Simulation summary

When the reaction C2H3O2* + H2 → AcOH + H* at a full inhibitor layer of acetic acid (bound by AcOH + OH* → C2H3O2* + H2O; 3.4 per nm²) on a-WO3 with 4.1 OH/nm² (W native oxide model) (1.46 nm² cell) is calculated with HSE06-D3(BJ)//r2SCAN+rVV10 (remark: r2SCAN+rVV10 missed its lab check on layers' densities and losses; from a constrained structure, not a true saddle; one patch of a glass that a learned potential made; the reference surface relaxed to a lower form), the ΔE‡ (from the adsorbed state) is 1.02 eV and the E_TS relative to the separated reactants is 0.90 eV.

When the reaction O-H* + Hf(MeCp)2Me(OMe) → O-Hf(MeCp)2Me* + MeOH (Hf(MeCp)2Me(OMe) = methoxo(methyl)bis(methylcyclopentadienyl)hafnium) on amorphous Si2N2O with surface coverages of 1.7 nm⁻² for NH2, 3.4 nm⁻² for OH and 3.4 nm⁻² for NH (1.18 nm² cell) is calculated with HSE06-D3(BJ)//r2SCAN+rVV10 (remark: r2SCAN+rVV10 missed its lab check on barriers; its edge-sharing tetrahedra may be unusually reactive; one patch of a glass that a learned potential made; the slab has a lower form), the ΔE‡ (from the adsorbed state) is 0.68 eV and the E_TS relative to the separated reactants is -0.61 eV.

When the reaction Mo(CO)6 → Mo(CO)5* + CO* at a full inhibitor layer of butylamine (bound by BuNH2 → C4H10N* + ½ H2; 5.6 per nm²) on bare TiN(100) (1.78 nm² cell) is calculated with optB88-vdW//r2SCAN+rVV10 (remark: not checked against measurements; from a constrained structure, not a true saddle; its electronic state is in doubt), the ΔE‡ (from the adsorbed state) is 4.18 eV.

We ran rev-vdW-DF2//r2SCAN+rVV10 on the reaction [C5H14NSi]* + Cu(hfac)2 → hfac* + [C5H14NSi]Cu(hfac)* (Cu(hfac)2 = bis(hexafluoroacetylacetonato)copper) at a full inhibitor layer of (dimethylamino)trimethylsilane (bound by SiMe3(NMe2) → SiC5H14N* + ½ H2; 1.9 per nm²) on bare ruthenium(0001) (1.57 nm² cell) (remark: not checked against measurements; from a constrained structure, not a true saddle; the adsorbed precursor is ionized, so this holds only at about one per cell) and found that its ΔE‡ (from the adsorbed state) is 1.12 eV.

We ran rev-vdW-DF2//r2SCAN+rVV10 on the reaction MoF6 → MoF5* + F* on OH-covered m-HfO2(-111) (terminal hydroxyls: 2.3 nm⁻², bridging hydroxyls: 2.3 nm⁻²) (1.31 nm² cell) (remark: r2SCAN+rVV10 missed its lab check on barriers; a higher saddle may lie on the way; an unconfirmed saddle; includes a rearrangement of the surface; other bonds change too; the adsorbed and transition states count from slightly different forms of the surface; the adsorbed molecule has a nearly broken bond) and found that its ΔE‡ (from the adsorbed state) is 0.76 eV.

We ran rev-vdW-DF2//r2SCAN+rVV10 on the reaction Mo(CO)5* + H2 → Mo(CO)4(H2)* + CO on methylated amorphous SiO2 (a model of SiOCH), with 2.8 Si-CH3 and 1.4 OH per nm², carrying the product of Mo(CO)6 → Mo(CO)5* + CO (1.45 nm² cell) (remark: not checked against measurements; one patch of a glass that a learned potential made; the ligand could probably leave far faster unaided; the slab may have a lower form) and found that its ΔE‡ (from the adsorbed state) is 1.39 eV and its E_TS relative to the separated reactants is 1.29 eV.

We ran r2SCAN+rVV10 on the reaction C5H14NSi* → CH2* + C4H12NSi* at a full inhibitor layer of (dimethylamino)trimethylsilane (bound by SiMe3(NMe2) → SiC5H14N* + ½ H2; 2.0 per nm²) on bare rhodium(111) (0.99 nm² cell) (remark: this method missed its lab check on layers' densities and losses; r2SCAN+rVV10's magnetism here may be an artefact) and found that its energy barrier to reaction is 0.26 eV.

We ran r2SCAN+rVV10 on the reaction MoOF3* + H2 → MoHOF2* + HF on amorphous Al2O3 with 7.2 OH per square nanometre, following O-H* + MoOF4 → O-MoOF3* + HF (1.11 nm² cell) (remark: not checked against measurements; a lower path may exist; one patch of a glass that a learned potential made; the slab has a lower form) and found that its ΔE‡ (from the adsorbed state) is 1.36 eV and its E_TS relative to the separated reactants is 1.25 eV.

We ran optB88-vdW//r2SCAN+rVV10 on the reaction Hf(MeCp)2Me2 → C14H19Hf* + H* (by C-H scission; Hf(MeCp)2Me2 = dimethylbis(methylcyclopentadienyl)hafnium) on amorphous MoO3 slab with a surface OH density of 4.1 per nm², modeling the native oxide on molybdenum (1.46 nm² cell) (remark: r2SCAN+rVV10 missed its lab check on barriers; a higher saddle may lie on the way; an unconfirmed saddle; one patch of a glass that a learned potential made) and found that its ΔE‡ (from the adsorbed state) is 1.70 eV and its E_TS relative to the separated reactants is 0.55 eV.

We ran RPBE//r2SCAN+rVV10 on the reaction MoF6 → MoF5* + F* on bare CoSi2(111) slab with a Si-Co-Si top trilayer (1.10 nm² cell) (remark: r2SCAN+rVV10 missed its lab check on barriers; a higher saddle may lie on the way; a lower path may exist; a structure isn't fully relaxed; includes a rearrangement of the surface; other bonds change too; the adsorbed molecule has a nearly broken bond; the saddle covers only part of the step; the saddle may be that of another motion) and found that its ΔE‡ (from the adsorbed state) is 0.09 eV.

When the reaction RuCp2 → C10H9Ru* + H* (by C-H scission; RuCp2 = bis(cyclopentadienyl)ruthenium) on clean (010) surface of orthorhombic NiSi (Pnma, b < a and b < c) (1.13 nm² cell) is calculated with r2SCAN+rVV10 (remark: this method missed its lab check on barriers; a higher saddle may lie on the way; crowded by its periodic images; the adsorbed molecule has a nearly broken bond; the slab has a lower form), the ΔE‡ (from the adsorbed state) is 1.51 eV.

When the reaction Ru(Et-chd)* + H2 → RuH(Et-chd·H)* on amorphous Ta2O5 with 4.7 OH per nm², carrying the product of Ru(PhEt)(Et-chd) → RuC8H12* + C8H10* (and then C8H10 leaves to the gas) (1.27 nm² cell) is calculated with optB88-vdW//r2SCAN+rVV10 (remark: not checked against measurements; a barrierless path may exist; a lower path may exist; includes a rearrangement of the surface; one patch of a glass that a learned potential made; the precursor's own reaction is doubtful; the slab has a lower form), the ΔE‡ (from the adsorbed state) is 0.81 eV.

When the reaction MoCl5 → MoCl4* + Cl* on bare copper(110) (1.08 nm² cell) is calculated with optB88-vdW//r2SCAN+rVV10 (remark: r2SCAN+rVV10 missed its lab check on barriers; the saddle may be that of another motion), the ΔE‡ (from the adsorbed state) is 0.23 eV and the E_TS relative to the separated reactants is -3.63 eV.

When the reaction Ru(EtCp)2 → Ru(EtCp)* + EtCp* (with further changes of bonds; Ru(EtCp)2 = bis(ethylcyclopentadienyl)ruthenium) on Ge(100)-(2×1), with one H on each dimer atom (1.28 nm² cell) is calculated with HSE06-D3(BJ)//r2SCAN+rVV10 (remark: r2SCAN+rVV10 missed its lab check on barriers; a lower path may exist; other bonds change too), the ΔE‡ (from the adsorbed state) is 3.41 eV and the E_TS relative to the separated reactants is 2.56 eV.

We ran r2SCAN+rVV10 on the reaction Ru(acac)2(CO)2 → RuC12H14O6* (in which its C bonds to the surface's O; Ru(acac)2(CO)2 = bis(acetylacetonato)dicarbonylruthenium) on hydroxylated m-ZrO2(-111) surface (4.5 bridging OH/nm²) (1.33 nm² cell) (remark: this method missed its lab check on barriers; crowded by its periodic images; includes a rearrangement of the surface; the adsorbed molecule has a nearly broken bond; the saddle may be that of another motion) and found that its ΔE‡ (from the adsorbed state) is 2.72 eV.

When the reaction HfCp(NMe2)3 → Hf(C5H5)(NMe2)2* + NMe2* (with further changes of bonds; HfCp(NMe2)3 = (cyclopentadienyl)tris(dimethylamido)hafnium) on amorphous InGaZnO4 with 6.9×10¹⁴ OH/cm² (1.16 nm² cell) is calculated with ωB97M-V//r2SCAN+rVV10 (remark: r2SCAN+rVV10 missed its lab check on barriers; a lower path may exist; crowded by its periodic images; one patch of a glass that a learned potential made; the slab has a lower form), the ΔE‡ (from the adsorbed state) is 1.48 eV and the E_TS relative to the separated reactants is -1.16 eV.

When the reaction Ru(C5H5)(CO)2* + H2 → RuH(CO)2* + CpH on amorphous TiO2 (4.1 OH/nm²) after O-H* + RuCpEt(CO)2 → O-Ru(C5H5)(CO)2* + C2H6 (1.46 nm² cell) is calculated with r2SCAN+rVV10 (remark: not checked against measurements; one patch of a glass that a learned potential made), the ΔE‡ (from the adsorbed state) is 2.34 eV, the E_TS relative to the separated reactants is 2.25 eV, the reaction energy to the adsorbed products, relative to the separated reactants is 0.60 eV, the reaction energy including product desorption, relative to the separated reactants is 2.58 eV and the desorption energy E_des of the gas-phase product is 1.97 eV.

We ran rev-vdW-DF2//r2SCAN+rVV10 on the reaction Ru(C6H6)(chd) → Ru(C6H6)* + chd (Ru(C6H6)(chd) = (benzene)(1,3-cyclohexadiene)ruthenium) on β-Si3N4(0001) with 6.0 OH/nm² and 6.0 NH/nm² (1.50 nm² cell) (remark: r2SCAN+rVV10 missed its lab check on barriers; a higher saddle may lie on the way; a lower path may exist; a structure isn't fully relaxed; the saddle covers only part of the step; the saddle may be that of another motion; the slab has a lower form) and found that its ΔE‡ (from the adsorbed state) is 3.60 eV and its E_TS relative to the separated reactants is 2.98 eV.

When the reaction Si-H* + Ru(tmm)(CO)3 → Si-Ru(CO)3(tmm·H)* (Ru(tmm)(CO)3 = tricarbonyl(trimethylenemethane)ruthenium) on H-terminated Si(110) (one H per top-layer Si atom) (1.25 nm² cell) is calculated with rev-vdW-DF2//r2SCAN+rVV10 (remark: r2SCAN+rVV10 missed its lab check on barriers; from a constrained structure, not a true saddle), the ΔE‡ (from the adsorbed state) is 1.61 eV and the E_TS relative to the separated reactants is 1.25 eV.

We ran optB88-vdW//r2SCAN+rVV10 on the reaction MoO2Cl2 → MoO2Cl* + Cl* on W(110) + (2×1)-O(3-fold hollow) at θ = 1/2 (1.13 nm² cell) (remark: r2SCAN+rVV10 missed its lab check on barriers; a bond of the adsorbed molecule is much longer than in the gas; a lower path may exist; a structure isn't fully relaxed; other bonds change too) and found that its ΔE‡ (from the adsorbed state) is 0.24 eV.

When the reaction MoO(OH)(acac)2* + H2 → (MoO(OH)(acac)2·H2)* (with its H-H bond parted) on AlN(0001), with NH2 on three in four of the top Al atoms and NH3 on the rest, carrying the product of N-H* + MoO2(acac)2 → N-MoO(OH)(acac)2* (1.00 nm² cell) is calculated with HSE06-D3(BJ)//r2SCAN+rVV10 (remark: not checked against measurements; its electronic state is in doubt; the path was followed in a higher electronic state; the polar slab has an unscreened field; the precursor's own reaction is doubtful; the reference surface relaxed to a lower form), the ΔE‡ (from the adsorbed state) is 1.65 eV, the E_TS relative to the separated reactants is 1.51 eV and the reaction energy to the adsorbed products, relative to the separated reactants is -0.17 eV.

When the reaction MoO2Cl2 → MoO2Cl* + Cl* (opening one of the surface's Si-Ge bonds) on Si0.5Ge0.5(100), with OH on each dimer's Si and H on its Ge, on alternate sides of the row (1.22 nm² cell) is calculated with rev-vdW-DF2//r2SCAN+rVV10 (remark: r2SCAN+rVV10 missed its lab check on barriers; a lower, reacted state exists; one random arrangement of the alloy; other bonds change too), the ΔE‡ (from the adsorbed state) is 0.69 eV.